DFT results

[r2SCAN meta-GGA] CuAlP2Se6 monolayer, CuInP2S6 structure type, P up, relaxed from a polar starting geometry (remark: the same calculation in r2SCAN+rVV10 missed its lab check; another form is lower than the polar one): upward off-centering of the mobile cation from the layer center = 1.237 Å
[harmonic transition-state theory on rev-vdW-DF2] the reaction SiH2I2* → SiHI2* + H* on Si-terminated tetragonal MoSi2(112) precovered with 2.4 (CH3)3CN per nm², 1.65 nm² cell (remark: this method missed its lab check on clean surfaces' barriers; the barrier may be too low, as DFT didn't follow the whole path): log₁₀ of the forward rate constant kf (s⁻¹) at 200 °C = 8.2, log₁₀ of the forward rate constant kf (s⁻¹) at 300 °C = 9.1, log₁₀ of the forward rate constant kf (s⁻¹) at 400 °C = 9.7, 300 °C reverse rate constant per site at unit coverages, log10(k/s⁻¹) = 0.7, decadic logarithm of the reactive sticking coefficient at 300 °C in the absence of blocking by the layer = -4.4
[r2SCAN+rVV10] clean (001)-oriented monoclinic HfO2 surface, surface Hf atom (bonded to 6 O; 0.8 Å below the adsorbate-free surface's top heavy atom) beside intact adsorbed SiMe3Cl, adsorbed at an areal density of 0.95/nm² (remark: the surface is metastable, as it has a lower form; at best metastable, as a reacted form is lower; a bond of the surface opens): minimum Hf–O bond length = 2.02 Å, distance from Hf to its farthest bonded O neighbor = 2.27 Å
[ωB97M-V//r2SCAN+rVV10] alpha-AlF3 (01-12) slab with one surplus AlF3 formula unit on the surface, ligand transfer F* + Si(CH3)3(NMe2) → NMe2* + SiF(CH3)3, which hands NMe2 to the added Al atom (originally bonded to 5 F), 1.92 nm² surface cell (remark: not checked against measurements): E_ads of the reactant prior to reaction (more negative = stronger binding) = -1.50 eV, reaction energy with products still adsorbed, relative to the separated reactants = -0.80 eV, reaction energy from the separated reactants to the separated products, in the surface's lowest form found = -0.78 eV
[HSE06 on r2SCAN geometries] germanium (Ge) (space group Fd-3m), In_Ge at the perfect screw dislocation, Burgers vector 1/2⟨110⟩, line along ⟨110⟩, core structure: glide set, reconstructed with a double period, one defect per 16.1 Å of line (remark: not checked against measurements; an electronic state is unsure): stable q (core site, EF 48% of the way from VBM to CBM) = -1 e, ground-state charge of the defect in bulk material away from the dislocation, Fermi level 48% of the gap above the valence band edge = -1 e
[PBEsol on HSE06 geometries] 4H-carborundum, Os_Si defect, 4H polytype, charge +1, spin 1/2, on the quasi-cubic site of Si, about Cs symmetry, nucleus: Os with 4 C at 1.95 to 1.98 Å, part of the defect and with the most spin (remark: transition-metal guests' couplings missed their lab check; the orbital term is left out, and may be large; the isotropic part lacks core polarization): ¹⁸⁹Os anisotropic hyperfine parameter b (A∥ = a + 2b) = -60.9 MHz
[PBEsol on HSE06 geometries] wurtzite gallium mononitride (space group P6_3mc), Au_i defect, charge +2, spin 1/2, about Cs symmetry, nucleus: N with 4 Ga at 1.92 to 1.95 Å, 2.91 Å from the atom with the most spin, mean of 2 alike (remark: the sign means little, as η is near 1): ¹⁴N nuclear quadrupole coupling constant = 0.44 MHz
[optB88-vdW//rev-vdW-DF2] reaction Ni(tmeda)Cl2* → Ni(tmeda)Cl* + Cl* on Ni/Si-terminated NiSi(111) precovered with 5.2 Cl per nm², 1.54 nm² cell, tmeda: tetramethylethylenediamine (remark: the same calculation in rev-vdW-DF2 missed its lab check on clean surfaces' barriers; the layer rearranges into a higher form than its reference, and a lower one may exist; the search may have missed a lower arrangement of the layer; any barrier to entering the layer is left out): ETS relative to the gas-phase reactant = -1.37 eV
[LAK with a full core hole on r2SCAN geometries] amorphous gallium zinc oxide with an atomic Ga:Zn ratio of 2:1, O atom (neighbours Ga at 1.81 Å (which has 4 O), Zn at 1.93 Å (4 O), Ga at 1.93 Å (5 O); 3.43 Å from the defect) at an O vacancy (charge +2; the missing O was bonded to 2 Ga and 1 Zn; nearest metals Ga at 1.9 Å, Ga at 2.0 Å, Zn at 2.0 Å, Zn at 3.2 Å and Ga at 3.3 Å), broadened by 1 eV, energy scale aligned to the experimental peak of ZnO (remark: such values missed their lab check; a learned potential made the glass; includes a lasting rearrangement of the glass): O K-edge XANES onset energy at σ = 0.25 Mb = 532.17 eV, O K-edge absorption centroid position in the 528–548 eV window = 538.79 eV, O K-edge XAS peak position (1st of 3 peaks) = 534.1 eV, energy of the 2nd of 3 maxima in the oxygen K-edge X-ray absorption spectrum = 538.0 eV, O K-edge absorption peak energy (3rd of 3 peaks) = 541.6 eV
[r2SCAN meta-GGA] amorphous indium gallium oxide with an atomic In:Ga ratio of 3:1, O atom (bonded to 2 In and 1 Ga; 2.95 Å from the defect) at an O vacancy (charge 0; the missing O was bonded to 3 In; nearest metals In at 1.6 Å, In at 1.8 Å, In at 2.3 Å, Ga at 3.6 Å and In at 3.8 Å) (remark: not checked against measurements; a learned potential made the glass; with the core hole its sign may differ): initial-state O 1s core-level binding energy shift relative to the O average in the defect-free film = -0.11 eV, initial-state contribution to the O 1s binding energy shift, referenced to the same atom with no defect present = 0.03 eV
[HSE06 hybrid DFT] Hf on Zn's site near the interface of amorphous HfO2 on amorphous InGaZn4O7, 2.1 Å into the amorphous InGaZn4O7 from interface 1, at a site bonded to 4 O (remark: one site in one model; shallow levels aren't counted): charge state stable throughout the band gap of amorphous InGaZn4O7 = 2 e
[r2SCAN meta-GGA] amorphous indium gallium zinc oxide with an atomic ratio of In:Ga:Zn = 3:2:1, In atom (bonded to 5 O at 2.08 to 2.16 Å), defect-free, melt-quenched sample 6 (remark: such values missed their lab check, which had only other elements; a learned potential made the glass): C_Q (e²qQ/h) of ¹¹⁵In = -126 MHz, η (EFG) = 0.79
[HISS] In on Si's site near the interface of amorphous SiO2 on amorphous InGaZnO4 (model 2), 5.7 Å into the amorphous SiO2 from interface 1, at a site bonded to 4 O (remark: one site in one model; involves a charge at which the stack's own anions bond to each other; the same calculation in HSE06 missed its lab check): effective correlation energy U for defect charge q = 0 = 0.54 eV
[B3LYP-D4/C-PCM] first intermediate along the reaction coordinate for breaking the Si-N bond of Si(NHSiH3)2(NH2)-NHSiH3 (a cluster representing silicon nitride) with H2F3⁻ in aqueous medium, 3 further explicit waters, etchant at 1 mol/L, associative path; at this point: adduct: Si–N distance to the leaving group = 1.758 Å, silicon–fluorine distance in the new bond = 1.749 Å, angle subtended at the central atom by the added group and the leaving group = 90 deg
[transition-state theory on r2SCAN+rVV10] NH2/NH-terminated β-Si3N4(0001) (6.0 and 6.0 nm⁻², respectively), reaction Si-N-H* + BCl3 → Si-N-BCl2* + HCl (next cycle's ligand exchange; following N-H* + SiCl4 → N-SiCl3* + HCl and then N-SiCl3* + NH3 → N-SiCl2(NH2)* + HCl and then N-SiCl2(NH2)* + NH3 → N-SiCl(NH2)2* + HCl and then N-SiCl(NH2)2* + NH3 → N-Si(NH2)3* + HCl; the grafted Si is bonded to one NH of the surface), 1.50 nm² supercell (remark: this method missed its lab check on barriers; the products lie above the transition state): decadic logarithm of the unimolecular rate constant (s⁻¹) for reaction of the adsorbed complex at 100 °C = 0.5, decadic logarithm of the unimolecular rate constant (s⁻¹) for reaction of the adsorbed complex at 200 °C = 3.2, decadic logarithm of the unimolecular rate constant (s⁻¹) for reaction of the adsorbed complex at 300 °C = 5.0, decadic logarithm of the unimolecular rate constant (s⁻¹) for reaction of the adsorbed complex at 400 °C = 6.2
[r2SCAN ΔSCF] a-InGaZnO4 at a low density of 4.75 g/cm³, Zn atom (neighbours O at 2.00, 2.00, 2.04 and 2.18 Å; H at 1.88 Å; nearest metal In at 3.14 Å; 1.88 Å from the defect) at two interstitial H from a split H2 (charge 0; as one H on metal and a hydroxyl; the metals nearest to either H are Zn at 1.9 Å, In at 1.9 Å, Ga at 2.4 Å, In at 2.5 Å and Zn at 3.2 Å) (remark: not checked against measurements; a learned potential made the glass): ΔBE(Zn 2p) relative to the Zn mean in the defect-free film = 0.50 eV
[r2SCAN meta-GGA] interstitial Ir in amorphous MgSiO3, net charge +3, Fermi energy at midgap, cell average over ground-state sites (remark: not checked against measurements; a learned potential made the glass): solution energy relative to bulk Ir = 6.23 eV, solution energy relative to a free iridium atom = -0.88 eV
[r2SCAN+rVV10] ZrO2 in the tetragonal P42/nmc structure with Ga replacing 6.25% of the cations, charge-balanced by vacancies on 1.56% of the O sites, epitaxially strained to the (111) plane of the polar phase at 0% biaxial strain, in its own lowest-energy orientation, single Zr30Ga2O63 SQS (remark: this method missed its lab check): ΔE relative to the polar Pca2_1 film = -3.1 meV per formula unit
[DD-r2SCAN] zinc-blende ZnS (space group F-43m), Ag_Zn–Vac_Zn center, minimum-energy configuration at every charge state (remark: not checked against measurements): lowest principal elastic dipole moment at charge -2 and EF = Ev (positive sign: defect expands the lattice) = -3.2 eV, intermediate principal component of the defect elastic dipole in charge state -2, Fermi energy at the valence-band maximum, positive for a defect that expands the host = 0.7 eV, P_max(q = -2, EF = E_VBM), largest eigenvalue of the elastic dipole tensor (positive = expansion) = 1.4 eV
[r2SCAN on HSE06 geometries] cubic diamond (carbon), Be_C–Mg_C center, charge -1, spin 1/2, about Cs symmetry, nucleus: Mg with 1 Be at 1.91 Å and 8 C at 1.94 to 2.57 Å, part of the defect, 2.01 Å from the atom with the most spin: ²⁵Mg nuclear quadrupole coupling constant = 16.8 MHz, net spin within the atom's Voronoi cell = 0.047 electrons
[DD-PBE0 on HSE06 geometries] m-zirconium oxide, Se_O defect, charge +3, spin 1/2, on the O site with 3 Zr at a mean 2.09 Å, about C1 symmetry, nucleus: Zr with 7 O at 2.03 to 2.30 Å and 1 Se at 3.54 Å, 3.54 Å from the atom with the most spin (remark: this charge is never the stable one; the sign means little, as η is near 1): quadrupolar coupling constant of ⁹¹Zr = 25.9 MHz
[r2SCAN ΔSCF] amorphous In-Ga-Zn oxide (In:Ga:Zn = 10:1:1), nearest metal to an H on metal at interstitial H (charge -1) (remark: not checked against measurements; a learned potential made the glass; without the cell's charged background, about 0.2 eV higher per unit of positive charge; some sites aren't minima in HSE06; some sites include a lasting rearrangement of the glass; most sites probably have a lower form): ΔEB(In 3d) relative to the In average in the defect-free film (mean of 24 sites where the atom is In) = -0.09 eV, min. ΔBE(In 3d) (24 In sites, vs. mean In BE of the defect-free film) = -0.57 eV, In 3d core-level shift (CLS) from the mean In 3d BE of the defect-free film, maximum across the 24 sites that are In = 0.33 eV, In 3d core-level binding energy shift relative to the In average in the defect-free film, averaged over the 10 sites bonded to 4 O and 1 H = 0.05 eV, In 3d core-level binding energy shift relative to the In average in the defect-free film, averaged over the 14 sites bonded to 5 O and 1 H = -0.19 eV
[r2SCAN meta-GGA] cubic boron monoarsenide (space group F-43m), As_B–H_i center, charge -1, C3v symmetry, local vibrational mode: the highest of 2, mainly a stretch of As-H: mode kinetic energy fraction on the defect H = 0.99, tilt of the defect H atom's oscillation direction away from ⟨111⟩ = 0 deg
[r2SCAN+rVV10//rev-vdW-DF2] c-C(CH2CH3)(SiCl)CHCHCHCH on CoSi2(110) with mixed Co/Si termination (remark: the same calculation in rev-vdW-DF2 missed its lab check): formation energy relative to CH4(g), SiH4(g), HCl(g) and H2(g) = 5.36 eV
[RPBE//rev-vdW-DF2] the reaction Ir(EtCp)(chd)* → Ir(cyclo[C(CHCH3)CHCHCHCH])(chd)* + H* on Ir(211) precovered with 1.6 (EtCp) per nm², 1.82 nm² cell, chd: 1,3-cyclohexadiene (remark: it binds differently on the clean surface; the clean surface's value is doubtful): transition-state destabilisation relative to the clean surface, both energies referenced to the gas (positive = less stable) = 4.02 eV
[PBEsol ΔSCF on r2SCAN+rVV10 geometries] bare silicon (111) in the adatom and rest-atom (2×2) reconstruction, O atom (in C5H7O2; bonded to C, and to Si of the surface; one of 2 alike) of reacted acetylacetone (enol) (split into C5H7O2 (on Si) and H (on Si)), adsorbed at an areal density of 0.65/nm² (remark: not checked against measurements; the real surface's full reconstruction is left out; other products may be lower; less sure, as electrons probably drifted into a level that the hole pulls down): O 1s core-electron binding energy (CEBE) shift referenced to O attached to C in an isolated Hacac molecule = 0.25 eV
[RPBE//r2SCAN+rVV10] Cl/Co(0001) with 19.0 Cl atoms nm⁻² adsorbed on the originally clean surface, 0.63 nm² surface cell (remark: a lower structure may exist; a rebuilt layer, which a real surface needn't reach; its electronic state is in doubt; r2SCAN+rVV10 missed its lab check on level shifts): vacuum level relative to the Fermi level = 5.81 eV, work-function difference, modified minus unmodified surface = 0.98 eV
[PBE0-D3(BJ)//ωB97X-D3(BJ)] the gas-phase protolysis NbI5 + (CH3)2NNH2 → Nb(CH3N(CH3)NH)I4 + HI (remark: the same calculation in ωB97M-V missed its lab check on activation energies; part of the path wasn't followed, so the barrier may be higher): 298 K activation enthalpy for the singlet channel measured from the separated-reactant asymptote = -14.4 kJ mol⁻¹
[HSE06 on r2SCAN geometries] bulk GaP (F-43m) in which Te substitutes for 6.25% of the P (N_Te = 1.5×10²¹ cm⁻³), periodic dopants in the neutral charge state, lattice vectors of the r2SCAN-relaxed undoped host, spin-orbit effects omitted (remark: not checked against measurements): number of conduction-band electrons per donor = 1, theoretical host bandgap before doping = 2.263 eV
[HSE06 on r2SCAN+rVV10 geometries] polar orthorhombic (Pca21) HfO2 with N on 3.12% of the anion sites and compensating vacancies on 1.56% of the O sites, clamped to the polar phase's (111) plane at 0% biaxial strain, in its own lowest orientation, Hf32O61N2 cell (remark: not checked against measurements): theoretical bandgap (counting any defect levels) = 4.8 eV
[rev-vdW-DF2] dissociation of adsorbed CH3CH2OH into adsorbed CH2CH2OH and H on the Rh(111) surface precovered with 1.9 MeCp ligands per nm², surface cell area 1.57 nm² (remark: this method missed its lab check on clean surfaces' barriers; it binds differently on the clean surface; the clean surface's cell may differ in width): transition-state destabilisation relative to the clean surface, both energies referenced to the gas (positive = less stable) = 0.22 eV
[r2SCAN meta-GGA] amorphous indium zinc oxide with an atomic In:Zn ratio of 2:1, O atom (bonded to 2 In and 1 Zn; to 2 In and 2 Zn without the defect; 2.38 Å from the defect) at an O vacancy (charge 0; the missing O was bonded to 3 In and 1 Zn; nearest metals In at 1.6 Å, Zn at 1.8 Å, In at 2.0 Å, In at 2.9 Å and In at 3.7 Å) (remark: such values missed their lab check; a learned potential made the glass; includes a lasting rearrangement of the glass): C_Q (e²qQ/h) of ¹⁷O = 4.25 MHz, η (EFG) = 0.66